Simulation summary

* cubic BaMg2Tl intermetallic (Fm-3m, no. 225): PBE+D3(BJ) (remark: doubtful) density of states N(E) averaged over approximately EF ± 0.2 eV 0.345 states/eV per atom
* Sc2Al intermetallic, (11-20) thin film, about 7 Å thick, with Ca for the outermost Sc: PBE density of states N(E) averaged over approximately EF ± 0.2 eV 1.073 states/eV per atom